Within r2SCAN meta-GGA, orthorhombic Zn2ZrO4 (Pbam, no. 55) (remark: without LO-TO splitting) is found to have a highest Γ-point phonon frequency of 684 1/cm.
fluorite-type nickel disilicide (+0.75% biaxial strain in the (110) plane) was studied in optPBE-vdW (remark: without LO-TO splitting), where its highest Γ-point phonon frequency equals 303 1/cm.
Within rVV10, triclinic AgAuBr2Cl2 (P-1, no. 2) (-1.5% biaxial strain in the (001) plane) (remark: without LO-TO splitting) is found to have a highest Γ-point phonon frequency of 310 1/cm.
Within DFT (PBEsol), Ba2Sr2P2O (I4/mmm) (+1% biaxial strain in the (001) plane) (remark: without LO-TO splitting) is found to have a highest Γ-point phonon frequency of 322 1/cm.
Within r2SCAN meta-GGA, BaAu2SnS2Se2 (C2) (remark: without LO-TO splitting) is found to have a highest Γ-point phonon frequency of 325 1/cm.
AlB2-type niobium diboride (-0.8% biaxial strain in the (10-10) plane) was studied in PBEsol+SOC (remark: without LO-TO splitting), where its highest Γ-point phonon frequency equals 836 1/cm.
Within r2SCAN meta-GGA, tetragonal AlNbPt2 (P4/mmm, no. 123) (remark: without LO-TO splitting) is found to have a highest Γ-point phonon frequency of 328 1/cm.
Within DFT (PBEsol), rhombohedral potassium hexafluoroantimonate(V) (R-3, no. 148) (remark: without LO-TO splitting) is found to have a highest Γ-point phonon frequency of 615 1/cm.
trigonal Hf2Zr2As (P-3m1, no. 164) was studied in r2SCAN meta-GGA (remark: without LO-TO splitting), where its highest Γ-point phonon frequency equals 249 1/cm.
Within DFT (PBEsol), tetragonal Cu2CdTiS4 (I-42m, no. 121) (-1% uniaxial strain along [100]) (remark: without LO-TO splitting) is found to have a highest Γ-point phonon frequency of 414 1/cm.
orthorhombic Ni2PdS4 (Cmmm, no. 65) (at 3 GPa) was studied in PET-MAD-S 1.6 (machine-learned potential) (remark: without LO-TO splitting), where its highest Γ-point phonon frequency equals 342 1/cm.
In the lab, YNbO4 (M fergusonite (monoclinic), C2/c) at ambient pressure shows a highest zone-centre phonon of 832 cm⁻¹ (Raman-active modes only, Raman spectroscopy). Within r²SCAN+D3(BJ), monoclinic yttrium orthoniobate (P2/c, no. 13) (at 7.5 GPa) (remark: without LO-TO splitting) is found to have a highest Γ-point phonon frequency of 827 1/cm.